Compound & Space group & Functional & Result \\
\hline
YIr2Si2 & I4/mmm & r2SCAN & rms displacement at 298 K (Y, c) 0.068 Å; rms displacement at 298 K (Y, perpendicular to c) 0.072 Å; rms displacement at 298 K (Ir, c) 0.064 Å; rms displacement at 298 K (Ir, perpendicular to c) 0.049 Å; rms displacement at 298 K (Si, c) 0.061 Å; rms displacement at 298 K (Si, perpendicular to c) 0.062 Å \\
bismuth indate (BiInO₃) & Pnma & r2SCAN & rms displacement at 298 K (O, a) 0.095 Å; rms displacement at 298 K (O, b) 0.105 Å; rms displacement at 298 K (O, c) 0.090 Å \\